Calculations on wurtzite GaN with B on 8.33% of the cation sites ((0001) film at 0% biaxial strain, one quasi-random Ga44B4N48 cell, lowest unconstrained path found for polarization reversal in 48 formula units) with r2SCAN+rVV10 (remark: not checked against measurements) yield a switching barrier of 117.4 meV per formula unit.
With r2SCAN+rVV10, we obtain for polar orthorhombic (Pca21) Hf₀.₅Zr₀.₅O₂ with Si on 6.25% of the cation sites (uniform switching with polar-spacer interchange, (111) film, ε_biax = 0%, one quasirandom Hf₁₅Zr₁₅Si₂O₆₄ cell) (remark: not checked against measurements; another path to the same state is lower) a switching barrier of 44.0 meV per formula unit.
With r2SCAN meta-GGA, we obtain for polar orthorhombic (Pca21) HfO2 with Y on 12.5% of the cation sites and Nb on 12.5% of the cation sites (stress-free, one quasi-random Hf24Y4Nb4O64 cell, uniform polarization reversal with the polar and spacer layers swapping roles) (remark: not checked against measurements; another path to the same state is lower) a switching barrier of 43.5 meV per formula unit.
Calculations on polar orthorhombic ZrO₂ doped with 6.25% Al (cation-site basis) with both compensating (1.56%) and uncompensated (1.56%) vacancies on the O sites (zero pressure, single Zr₃₀Al₂O₆₂ SQS realization, lowest switching path found with all atoms free to move independently, 32 f.u.) with r2SCAN+rVV10 (remark: not checked against measurements; the saddle is unconfirmed; a path that begins at a vacancy wasn't tried) yield a switching barrier of 65.6 meV per formula unit.